Computed values

When the reaction Mo(CO)3(cht·H)* + H2 → MoH(CO)3(cht·H)* + H* (with that H on an atom that held the fragment) on amorphous SiO2 with 4.1 OH per nm², carrying the product of O-H* + Mo(cht)(CO)3 → O-Mo(CO)3(cht·H)* (slab cell with a surface area of 1.45 nm²) is calculated with optB88-vdW//r2SCAN+rVV10 (remark: not checked against measurements; a lower path may exist; one patch of a glass that a learned potential made; the reference surface relaxed to a lower form; the slab has a lower form), the E<sub>TS</sub> relative to the separated reactants is 1.23 eV.
We ran r2SCAN+rVV10 on the reaction Ru(dmbd)(CO)3 → C9H9O3Ru* + H* (by C-H scission; Ru(dmbd)(CO)3 = tricarbonyl(2,3-dimethylbutadiene)ruthenium) at a full inhibitor layer of butanal (bound by butanal → C4H7O* + ½ H2; 3.8 per nm²) on clean Ru(0001) (slab cell with a surface area of 1.57 nm²) (remark: not checked against measurements; an unconfirmed saddle; the inhibitors move aside, over an unknown barrier) and found that its E<sub>TS</sub> relative to the separated reactants is 0.99 eV, its barrier height measured from the adsorbed state is 1.60 eV and its E<sub>TS</sub>(inhibited) − E<sub>TS</sub>(uninhibited), each at its best site is 4.84 eV.
When the reaction N-H* + Hf(NEtMe)4 → N-Hf(NEtMe)3* + HNEtMe (Hf(NEtMe)4 = tetrakis(ethylmethylamido)hafnium) at a full inhibitor layer of acetic acid (bound by AcOH + NH2* → C2H3O2* + NH3; 4.3 per nm²), less one molecule per cell, on a-Si<sub>3</sub>N<sub>4</sub> with 4.3 NH<sub>2</sub>/nm² and 4.3 NH/nm² (slab cell with a surface area of 1.16 nm²) is calculated with optB88-vdW//r2SCAN+rVV10 (remark: not checked against measurements; its edge-sharing tetrahedra may be unusually reactive; one patch of a glass that a learned potential made; the slab has a lower form), the E<sub>TS</sub> relative to the separated reactants is -0.18 eV, the E<sub>TS</sub>(inhibited) − E<sub>TS</sub>(uninhibited), each at its best site is 0.77 eV, the reaction energy from the separated reactants to the adsorbed products is -0.29 eV and the ΔE, separated reactants → separated products is -0.06 eV.